First-principles data

Crystal & Space group & System & Method & Remark & Result \\
\hline
Zn$_3$SeTe$_2$ & Pmm2 & Bi$_\text{Te}$ defect (site 2 of 3), 1 in 8 & r2SCANh & - & calculated maximum bandgap in the neighbourhood of the Fermi energy 0.638 eV; calculated energy separation between the highest filled and lowest empty states 0.000 eV \\
Cs2IrOCl5 & Cmcm & (001) surface, 8.6 Å film & DFT (LDA) & - & VBM depth below vacuum 6.0 eV \\
CsPbTlCl6 & P312 & - & DFT (PBEsol) & - & bulk elastic modulus 12 GPa \\
Y4RuCu2Zn & R-3m & (11-20) surface, 9.7 Å film & r2SCAN+D3(BJ) & doubtful: it includes the strain energy of another functional's geometry & surface energy γ 1.4 J/m^2 \\
PtCu6 & R-3 & neutral Cu vacancy, 28-atom cell, Cu-rich & hybrid DFT (HSE06) & doubtful: it includes the strain energy of another functional's geometry & formation energy 1.0 eV \\
Ta$_5$Ti$_3$Si$_8$ & Cm & - & LAK & - & density of states N(E) averaged over approximately E$_F$ ± 0.4 eV 0.463 states/eV per atom \\
Sr$_2$NiCu$_3$Si$_2$ (11$\bar{2}$0) surface & P3m1 & 10.2 Å film & DFT (PBEsol) & - & surface energy γ 1.2 J/m^2 \\
tetragonal Al3Cu3NbTa & P4mm & neutral Al antisite on the Nb site (AlNb), 32-atom cell, chemical potentials of the pure elements & DFT (r2SCAN) & - & formation energy -0.5 eV \\
Co$_3$Ni$_8$ (100) surface & C2/m & 7.5 Å film & PET-OMat-S (machine-learned potential) & - & surface energy γ 2.6 J/m^2 \\
RbHgBr$_3$ (110) surface & C2/m & 8.3 Å film & HSE12s & doubtful: it includes the strain energy of another functional's geometry & surface energy γ 0.1 J/m^2 \\
ZrSn$_3$TeS$_7$ & Pm & - & r2SCAN+D3(BJ) & doubtful: it includes the strain energy of another functional's geometry & enthalpy of formation -0.8 eV atom⁻¹ \\
Nb$_2$Pt (101) surface & I4/mcm & 12.0 Å film & DFT (r2SCAN) & - & surface energy γ 2.5 J/m^2 \\
Mn$_4$VFeAl$_2$ & P4/mmm & - & RPA@PBEsol & doubtful: it includes the strain energy of another functional's geometry & Mn$_2$FeAl–Mn$_2$VAl mixing energy (Fm$\bar{3}$m endmembers as reference) 11.14 meV atom⁻¹ \\
stannite-type Cu2HgSnTe4 & - & Se substitutional on Te (Se(Te)), site fraction 1/16 & DFT (r2SCAN) & - & energy of substitution -0.2 eV \\
Nb$_4$Au (100) surface & C2/m & 20.2 Å film & HSEsol & - & density of states N(E) averaged over approximately E$_F$ ± 0.2 eV 0.834 states/eV per atom \\
La$_3$Zn$_2$Ga & Cmmm & - & PET-OMAD-S (machine-learned potential) & doubtful: it relaxed to a cell whose proportions differ from the given one's by over 8% & enthalpy of formation -0.5 eV atom⁻¹ \\
BaNpP$_2$O$_8$ & C2/c & V$_\text{O}^{×}$ defect (site 4 of 4), 48-atom cell & hybrid DFT (HSE06) & - & calculated maximum bandgap in the neighbourhood of the Fermi energy 2.723 eV; calculated energy separation between the highest filled and lowest empty states 2.723 eV; net spin magnetic moment per cell 12 μ_B; largest on-site spin moment 2.659 μ_B \\
MnAuAg (110) surface & I4mm & 11.7 Å film & hybrid DFT (HSE06) & - & WF 4.4 eV \\
Fe$_3$Co$_2$PtNi$_6$ & P3m1 & - & optB88-vdW & doubtful: it includes the strain energy of another functional's geometry & enthalpy of formation 0.0 eV atom⁻¹ \\
VAl12 & Im-3 & Hg substituting for Al, 1 in 24 & DFT (LDA) & - & density of states N(E) averaged over approximately E$_F$ ± 0.4 eV 0.538 states/eV per atom \\
Pb3Sn3SeTe5 & P2/m & (110) surface, 7.7 Å film & HISS & - & VBM depth below vacuum 5.2 eV \\
In$_2$Ga$_3$P$_2$Sb$_3$ (010) surface & Cm & 8.5 Å film & DFT (PBEsol) & - & VBM depth below vacuum 4.9 eV \\
K$_2$AgSb & Cmcm & Se$_\text{Sb}$ defect, 12.5% Se & DFT (PBEsol) & - & calculated maximum bandgap in the neighbourhood of the Fermi energy 1.046 eV; calculated energy separation between the highest filled and lowest empty states 0.000 eV \\
Cd$_3$ZnTe$_4$ & Pmc2$_1$ & V$_\text{Te}^{×}$ defect (site 4 of 4), 32-atom cell, from the pure elements & vdW-DF3-opt1 & doubtful: it includes the strain energy of another functional's geometry & formation energy 2.6 eV \\
CaY$_4$Pt$_5$ & - & (101) surface slab, about 10 Å thick ({510} on the underlying cubic axes), with Pd for the outermost Pt & DFT (PBEsol) & - & density of states N(E) averaged over approximately E$_F$ ± 0.2 eV 0.585 states/eV per atom \\
In$_3$Te$_4$ & R$\bar{3}$m & Re$_\text{In}$ defect (site 2 of 2), 1 in 12 & BEEF-vdW & - & density of states N(E) averaged over approximately E$_F$ ± 0.4 eV 0.406 states/eV per atom \\
NbVB (001) surface & I4/mmm & 13.0 Å film & WC & doubtful: it includes the strain energy of another functional's geometry & surface energy γ 3.3 J/m^2 \\
La$_4$RhIn & C2/c & Hg$_\text{In}$ defect, 1 in 4 & DFT (r2SCAN) & - & density of states N(E) averaged over approximately E$_F$ ± 0.4 eV 0.961 states/eV per atom \\
AgCrO$_3$F & C2/m & two-dimensional crystal, 1 layer & rVV10 & - & cleavage energy 0.4 J/m^2 \\
YMg7C8N16 & C2/m & close pair & DFT (r2SCAN) & doubtful & E$_{int}$ of the pair (< 0 for attraction) -0.587 eV \\
Hg$_2$Zn$_2$SeTe$_3$ (11$\bar{2}$0) surface & P3m1 & 8.7 Å film & DFT (PBEsol) & - & E$_{vac}$ − E$_{CBM}$ 4.1 eV \\
InAlBSb$_3$ & Imm2 & - & v2-sregTM & - & density of states N(E) averaged over approximately E$_F$ ± 0.4 eV 0.095 states/eV per atom \\